Calculated properties

transition-state theory on PBEsol with r2SCAN+rVV10's prefactor predicts that an isolated Cu adatom on Cu(100) with in-surface Sn at a concentration of 1/4 ML (remark: not checked against measurements; the adatom is partly embedded, or the surface buckles under it; probably depends on the cell's size; the added element's arrangement is assumed; the prefactor is assumed, and may be tenfold off) has a rate per path of exchange with a surface atom (25 °C) of 220000 s⁻¹, a rate per path of exchange with a surface atom (100 °C) of 7e+06 s⁻¹, a rate per path of exchange with a surface atom (250 °C) of 3.6e+08 s⁻¹ and a rate per path of exchange with a surface atom (400 °C) of 3.1e+09 s⁻¹.